Simulation summary

Formula & Space group & Case & Method & Remark & Result \\
\hline
wurtzite-derived Mg2SbN3 & - & (100) slab, 15.4 Å film & HSE12 & - & E_vac − E_CBM 2.68 eV \\
hexagonal HfCu2 & P6/mmm & (11-20) slab, 6.3 Å film & HSE03 & - & calculated bandgap 0.00 eV \\
tetragonal In2SnSe & I-42d & (110) slab, 6.7 Å film & r²SCAN & - & E_vac − E_CBM 4.19 eV \\
trigonal ordered MoS1.75Te0.25 & P3m1 & - & r²SCAN+rVV10 & - & calculated occupied-unoccupied gap 0.073 eV \\
rock-salt zirconium(III) nitride & - & substitutional Sb impurity at the Zr site (Sb_Zr), 1 in 16 & AM05 & doubtful: it includes the strain energy of another functional's geometry & energy of substitution 7.02 eV \\
monoclinic Cu2HgGeS3Se & Cm & - & LDA & - & calculated occupied-unoccupied gap 0.041 eV \\
monoclinic CaAg3Ga3 & P21/m & (010) slab, 6.5 Å film & HSE & - & calculated bandgap 0.00 eV \\
VCr & - & (010) film, about 10 Å thick ({110} on the underlying cubic axes), with W for the outermost Cr & vdW-DF3-opt2 & - & electronic DOS in a window of about ±0.2 eV centered on the Fermi energy 0.802 states/eV per atom \\
rhombohedral BaMg2Au & R3m & - & PET-OMAD-S (machine-learned potential) & - & bulk modulus 29 GPa \\
rhombohedral Sc4RhInGa2 & R-3m & - & HSE & - & electronic DOS in a window of about ±0.2 eV centered on the Fermi energy 0.351 states/eV per atom \\
scheelite-type calcium molybdenum oxide & I41/a & (101) slab, 4.7 Å film & AM05 & doubtful: it includes the strain energy of another functional's geometry & γ_surf 0.45 J m⁻² \\
hexagonal Zr6Ga2Al & P-62m & (10-10) slab, 19.5 Å film & HSEsol & - & calculated bandgap 0.00 eV \\
monoclinic NbWMo2C2 & P21 & (001) slab, 18.2 Å film & SOGGA & - & electronic DOS in a window of about ±0.2 eV centered on the Fermi energy 0.613 states/eV per atom \\
cubic HfFeCoGa & F-43m & substitutional Ir impurity at the Co site (Ir_Co), 1 in 8 & vdW-DF-cx & - & electronic DOS in a window of about ±0.4 eV centered on the Fermi energy 0.482 states/eV per atom \\
Heusler ZrPd2In & - & (110) slab, 4.6 Å film & LDA & doubtful: it includes the strain energy of another functional's geometry & γ_surf 1.68 J m⁻² \\
CaCu2Zn2 & I4/mmm & (100) surface, 8.2 Å film & HSE & - & electronic DOS in a window of about ±0.2 eV centered on the Fermi energy 0.349 states/eV per atom \\